Computed values

At the DFT-r2SCAN level, AlB3C3N2 (Aem2) shows a formation energy from the elements of -0.40 eV per atom.
According to DFT-r2SCAN, the Ga2Pd2Ca (1 0 1) surface (P4/nmm) has a WF of 3.28 eV.
According to DFT-r2SCAN, Mg2Ti6C7 (Fm-3m) (remark: the magnetic order is undecided) has a net magnetic moment μ of 0.13 μ_B/atom.
At the DFT-r2SCAN level, Ru2O2F5 (P-1) shows a net magnetic moment μ of 0.00 μ_B/atom.
At the DFT-r2SCAN level, LiRuAl2 (Fm-3m) shows a modulus of elasticity in shear of 66 GPa and a modulus of elasticity of 169 GPa.
According to DFT-r2SCAN, the point defect V_N^0 in Zr5ZnCe2N10 (Cm) (N-rich) has a defect formation energy of 0.19 eV.
At the DFT-HSE06 level, Rb2KBiO3 (P213) shows a theoretical lowest direct bandgap of 4.13 eV, a theoretical band gap with SOC of 4.07 eV, a ρ of 4.46 g/cm³ and a signed distance to the hull of all other phases (positive above) of 15 meV/atom.
At the DFT-r2SCAN level, Zn2Mo2Ti5C6 (R3m) shows a compression modulus of 206 GPa.
At the DFT-r2SCAN level, Co8Zn3Ge5 (Pm-3m) shows a net magnetic moment μ of 0.32 μ_B/atom.
At the DFT-HSE06 level, Al8In8SbAs15 (P222_1) shows a theoretical band gap with SOC of 1.19 eV.
At the DFT-r2SCAN level, the Pd2IrSb2Te (0 0 1) surface (Pnma) shows a surface energy γ of 0.60 J/m2.
According to DFT-r2SCAN, the Al2Zn3Ba3KSi18 (1 1 0) surface (P23) has a surface energy γ of 0.89 J/m2.